Calculated properties

- amorphous In-Ga-Zn oxide (In:Ga:Zn = 5:1:6), In atom (neighbours O at 2.11, 2.12, 2.13, 2.16, 2.33 and 2.39 Å; nearest metal Zn at 3.03 Å; 4.4 Å from the defect) at an O vacancy (charge +1; the missing O was bonded to 2 In, 1 Ga and 1 Zn; nearest metals Ga at 1.8 Å, In at 2.0 Å, Zn at 2.4 Å, In at 2.7 Å and In at 3.6 Å): LAK on r2SCAN geometries (remark: not checked against measurements; a learned potential made the glass; the isotropic part lacks core polarization; this form is never the stable one in HSE06) ¹¹⁵In Fermi contact hyperfine coupling 96.0 MHz, principal value of A(¹¹⁵In) with the smallest magnitude 91.0 MHz, intermediate-magnitude principal value of the ¹¹⁵In hyperfine tensor 92.0 MHz, ¹¹⁵In hyperfine coupling tensor principal component (largest in magnitude) 105 MHz
- non-crystalline In–Ga–Zn oxide with [In]:[Ga]:[Zn] = 2:3:1, In atom (neighbours O at 2.08, 2.11, 2.18, 2.18 and 2.49 Å; nearest metal Ga at 3.20 Å; 5.49 Å from the defect) at an O vacancy (charge +1; the missing O was bonded to 1 In and 2 Ga; nearest metals Ga at 1.8 Å, In at 2.1 Å, Ga at 2.6 Å, Ga at 3.4 Å and Ga at 3.7 Å): HSE06 on r2SCAN geometries (remark: not checked against measurements; a learned potential made the glass; this method's Ga and In couplings were 30 to 70% too small in two measured radicals; the isotropic part lacks core polarization; this form is never the stable one in HSE06) ¹¹⁵In Fermi contact hyperfine coupling 43.2 MHz, principal value of A(¹¹⁵In) with the smallest magnitude 42.6 MHz, intermediate-magnitude principal value of the ¹¹⁵In hyperfine tensor 42.7 MHz, ¹¹⁵In hyperfine coupling tensor principal component (largest in magnitude) 44.5 MHz
- low-density non-crystalline InGaZnO4 (mass density 5.53 g/cm³), In atom (neighbours O at 2.05, 2.09, 2.10, 2.20 and 2.23 Å; nearest metal Ga at 3.07 Å; 3.52 Å from the defect) at interstitial H (charge 0; as H on metal; nearest metals Zn at 1.7 Å, Zn at 1.7 Å, Ga at 3.0 Å, Zn at 3.3 Å and In at 3.4 Å): r2SCAN meta-GGA (remark: a learned potential made the glass; the structure isn't a minimum in HSE06; this method's Ga and In couplings were 30 to 70% too small in two measured radicals; the isotropic part lacks core polarization; this form is never the stable one in HSE06) ¹¹⁵In Fermi contact hyperfine coupling -25.3 MHz, principal value of A(¹¹⁵In) with the smallest magnitude -24.8 MHz, intermediate-magnitude principal value of the ¹¹⁵In hyperfine tensor -25.1 MHz, ¹¹⁵In hyperfine coupling tensor principal component (largest in magnitude) -25.9 MHz
- amorphous In-Zn mixed oxide with a molar In-to-Zn ratio of 1:3, metal with the most spin at an O vacancy (charge +1): r2SCAN meta-GGA (remark: not checked against measurements; a learned potential made the glass; this method's Ga and In couplings were 30 to 70% too small in two measured radicals; the isotropic part lacks core polarization; such forms are almost never the stable ones; most sites may ionize in a larger cell) isotropic ¹¹⁵In hyperfine coupling (mean over 6 sites where that is In) 2978 MHz, isotropic part of the ¹¹⁵In hyperfine tensor (lowest across 6 sites where the atom concerned is In) 1970 MHz, isotropic part of the ¹¹⁵In hyperfine tensor (highest across 6 sites where the atom concerned is In) 3999 MHz, scatter (1σ) of the isotropic ¹¹⁵In hyperfine coupling (over 6 sites where that is In) 712 MHz
- non-crystalline In–Ga–Zn oxide with [In]:[Ga]:[Zn] = 1:3:2, In atom (neighbours O at 2.08, 2.09, 2.10, 2.18 and 2.31 Å; nearest metal Ga at 3.04 Å; 2.56 Å from the defect) at an O vacancy (charge +1; the missing O was bonded to 1 In, 1 Ga and 1 Zn; nearest metals Zn at 1.7 Å, Ga at 1.9 Å, In at 2.6 Å, Ga at 3.0 Å and Ga at 3.0 Å): LAK on r2SCAN geometries (remark: not checked against measurements; a learned potential made the glass; the isotropic part lacks core polarization; this form is never the stable one in HSE06) ¹¹⁵In Fermi contact hyperfine coupling 44.4 MHz, principal value of A(¹¹⁵In) with the smallest magnitude 43.4 MHz, intermediate-magnitude principal value of the ¹¹⁵In hyperfine tensor 43.8 MHz, ¹¹⁵In hyperfine coupling tensor principal component (largest in magnitude) 46.1 MHz
- amorphous In-Zn mixed oxide with a molar In-to-Zn ratio of 2:1, In atom (neighbours O at 2.02, 2.07, 2.10, 2.29 and 2.37 Å; nearest metal Zn at 2.78 Å; 2.72 Å from the defect) at an O vacancy holding one H (charge 0; as H on metal; the missing O was bonded to 3 In; nearest metals In at 2.0 Å, In at 2.0 Å, In at 2.7 Å, In at 3.4 Å and In at 3.5 Å): LAK on r2SCAN geometries (remark: not checked against measurements; a learned potential made the glass; it may ionize in a larger cell; the isotropic part lacks core polarization; this form is never the stable one in HSE06) ¹¹⁵In Fermi contact hyperfine coupling -75.4 MHz, principal value of A(¹¹⁵In) with the smallest magnitude -62.0 MHz, intermediate-magnitude principal value of the ¹¹⁵In hyperfine tensor -81.9 MHz, ¹¹⁵In hyperfine coupling tensor principal component (largest in magnitude) -82.3 MHz
- non-crystalline In–Ga–Zn oxide with [In]:[Ga]:[Zn] = 3:1:1, In atom (neighbours O at 2.10, 2.11, 2.28 and 2.29 Å; nearest metal Ga at 3.21 Å; 2.12 Å from the defect) with the most spin in its sphere at an O vacancy (charge +1; the missing O was bonded to 4 In; nearest metals In at 2.1 Å, In at 2.2 Å, In at 2.6 Å, In at 2.6 Å and In at 3.7 Å): r2SCAN meta-GGA (remark: not checked against measurements; a learned potential made the glass; it may ionize in a larger cell; this method's Ga and In couplings were 30 to 70% too small in two measured radicals; the isotropic part lacks core polarization; this form is never the stable one in HSE06) ¹¹⁵In Fermi contact hyperfine coupling 2256 MHz, principal value of A(¹¹⁵In) with the smallest magnitude 2205 MHz, intermediate-magnitude principal value of the ¹¹⁵In hyperfine tensor 2212 MHz, ¹¹⁵In hyperfine coupling tensor principal component (largest in magnitude) 2351 MHz
- non-crystalline In–Ga–Zn oxide with [In]:[Ga]:[Zn] = 4:1:1, In atom (neighbours O at 2.05, 2.14, 2.15, 2.17 and 2.19 Å; nearest metal In at 3.25 Å; 5.21 Å from the defect) at an O vacancy holding one H (charge 0; as H on metal; the missing O was bonded to 3 In and 1 Ga; nearest metals In at 2.1 Å, In at 2.4 Å, Ga at 2.6 Å, In at 3.0 Å and In at 3.0 Å): r2SCAN meta-GGA (remark: not checked against measurements; a learned potential made the glass; this method's Ga and In couplings were 30 to 70% too small in two measured radicals; the isotropic part lacks core polarization; this form is never the stable one in HSE06) ¹¹⁵In Fermi contact hyperfine coupling 67.4 MHz, principal value of A(¹¹⁵In) with the smallest magnitude 64.5 MHz, intermediate-magnitude principal value of the ¹¹⁵In hyperfine tensor 64.6 MHz, ¹¹⁵In hyperfine coupling tensor principal component (largest in magnitude) 73.0 MHz